Simulation summary

We ran r²SCAN on TaGa3 [I4/mmm] and found that its principal component of the electric field gradient at the tantalum site is -15.7 ×10²¹ V/m², its quadrupole asymmetry parameter for tantalum is 0.00, its modulus of the tantalum nuclear quadrupole coupling e²Qq/h is 1205 MHz and its highest ν_NQR(Ta) is 258 MHz.
When Au2PdMg3 [#123] is calculated with r²SCAN, the principal component of the electric field gradient at the palladium site is 1.42 ×10²¹ V/m², the quadrupole asymmetry parameter for palladium is 0.00, the modulus of the palladium nuclear quadrupole coupling e²Qq/h is 22.7 MHz and the highest ν_NQR(Pd) is 6.82 MHz.
When Ni3NaK4F12 [#229] is calculated with r²SCAN+U, the principal component of the electric field gradient at the potassium site is -0.17 ×10²¹ V/m², the quadrupole asymmetry parameter for potassium is 0.51, the modulus of the potassium nuclear quadrupole coupling e²Qq/h is 0.251 MHz, the highest ν_NQR(K) is 0.131 MHz, the principal component of the electric field gradient at the sodium site is 0.29 ×10²¹ V/m² and the quadrupole asymmetry parameter for sodium is 0.00.
When Pd4SbTe [Cmc21] is calculated with r²SCAN, the principal component of the electric field gradient at the antimony site is 14.6 ×10²¹ V/m², the quadrupole asymmetry parameter for antimony is 0.14, the modulus of the antimony nuclear quadrupole coupling e²Qq/h is 192 MHz, the highest ν_NQR(Sb) is 57.3 MHz, the principal component of the electric field gradient at the tellurium site is -12.4 ×10²¹ V/m² and the quadrupole asymmetry parameter for tellurium is 0.74.
We ran r²SCAN+rVV10 on Cs4GeSb2Cl12 [#166] and found that its principal component of the electric field gradient at the germanium site is -0.155 ×10²¹ V/m², its quadrupole asymmetry parameter for germanium is 0.00, its modulus of the germanium nuclear quadrupole coupling e²Qq/h is 0.733 MHz, its highest ν_NQR(Ge) is 0.122 MHz, its principal component of the electric field gradient at the antimony site is -6.59 ×10²¹ V/m² and its quadrupole asymmetry parameter for antimony is 0.00.
When Ru4ScY3 [#123] is calculated with r²SCAN, the principal component of the electric field gradient at the scandium site is 1.21 ×10²¹ V/m², the quadrupole asymmetry parameter for scandium is 0.00, the modulus of the scandium nuclear quadrupole coupling e²Qq/h is 6.45 MHz and the highest ν_NQR(Sc) is 1.38 MHz.
When AgBaTeF [#129] is calculated with r²SCAN+rVV10, the principal component of the electric field gradient at the silver site is -1.18 ×10²¹ V/m², the quadrupole asymmetry parameter for silver is 0.00, the principal component of the electric field gradient at the barium site is 6.14 ×10²¹ V/m², the quadrupole asymmetry parameter for barium is 0.00, the modulus of the barium nuclear quadrupole coupling e²Qq/h is 35.0 MHz and the highest ν_NQR(Ba) is 17.5 MHz.
When NiAl2 [I4/mmm] is calculated with r²SCAN, the principal component of the electric field gradient at the nickel site is -3.40 ×10²¹ V/m², the quadrupole asymmetry parameter for nickel is 0.00, the modulus of the nickel nuclear quadrupole coupling e²Qq/h is 13.3 MHz and the highest ν_NQR(Ni) is 6.66 MHz.
We ran r²SCAN+rVV10 on NiTaCs2S4 [#70] and found that its principal component of the electric field gradient at the cesium site is 4.31 ×10²¹ V/m², its quadrupole asymmetry parameter for cesium is 0.77, its modulus of the cesium nuclear quadrupole coupling e²Qq/h is 0.357 MHz, its highest ν_NQR(Cs) is 0.072 MHz, its principal component of the electric field gradient at the nickel site is -17.4 ×10²¹ V/m² and its quadrupole asymmetry parameter for nickel is 0.17.
When Ba2In6Ge3 [P-62m] is calculated with r²SCAN, the principal component of the electric field gradient at the barium site is -2.80 ×10²¹ V/m², the quadrupole asymmetry parameter for barium is 0.00, the modulus of the barium nuclear quadrupole coupling e²Qq/h is 16.0 MHz, the highest ν_NQR(Ba) is 8.00 MHz, the principal component of the electric field gradient at the germanium site is 7.30 ×10²¹ V/m² and the quadrupole asymmetry parameter for germanium is 0.80.
We ran r²SCAN on GaCrTaC [#186] and found that its principal component of the electric field gradient at the carbon site is 0.41 ×10²¹ V/m² and its quadrupole asymmetry parameter for carbon is 0.00.
When SrCa2LaTe4 [P2/m] is calculated with r²SCAN+rVV10, the principal component of the electric field gradient at the strontium site is -0.35 ×10²¹ V/m², the quadrupole asymmetry parameter for strontium is 0.11, the modulus of the strontium nuclear quadrupole coupling e²Qq/h is 2.57 MHz, the highest ν_NQR(Sr) is 0.428 MHz, the principal component of the electric field gradient at the lanthanum site is -0.71 ×10²¹ V/m² and the quadrupole asymmetry parameter for lanthanum is 0.64.
We ran r²SCAN on AuNiTa [#44] and found that its principal component of the electric field gradient at the tantalum site is -8.98 ×10²¹ V/m², its quadrupole asymmetry parameter for tantalum is 0.15, its modulus of the tantalum nuclear quadrupole coupling e²Qq/h is 688 MHz, its highest ν_NQR(Ta) is 147 MHz, its principal component of the electric field gradient at the nickel site is 1.83 ×10²¹ V/m² and its quadrupole asymmetry parameter for nickel is 0.89.
When Mn3OF5 [#65] is calculated with r²SCAN+U, the principal component of the electric field gradient at the oxygen site is -9.77 ×10²¹ V/m², the quadrupole asymmetry parameter for oxygen is 0.19, the modulus of the oxygen nuclear quadrupole coupling e²Qq/h is 6.05 MHz and the highest ν_NQR(O) is 1.80 MHz.
We ran r²SCAN on GaCsHP3O10 [#29] and found that its principal component of the electric field gradient at the cesium site is 4.12 ×10²¹ V/m², its quadrupole asymmetry parameter for cesium is 0.69, its modulus of the cesium nuclear quadrupole coupling e²Qq/h is 0.342 MHz, its highest ν_NQR(Cs) is 0.070 MHz, its principal component of the electric field gradient at the gallium site is 1.84 ×10²¹ V/m² and its quadrupole asymmetry parameter for gallium is 0.57.
We ran r²SCAN on Pd3La2Si2 [#12] and found that its principal component of the electric field gradient at the lanthanum site is 11.6 ×10²¹ V/m², its quadrupole asymmetry parameter for lanthanum is 0.96, its modulus of the lanthanum nuclear quadrupole coupling e²Qq/h is 57.7 MHz, its highest ν_NQR(La) is 11.1 MHz, its principal component of the electric field gradient at the silicon site is -2.38 ×10²¹ V/m² and its quadrupole asymmetry parameter for silicon is 0.43.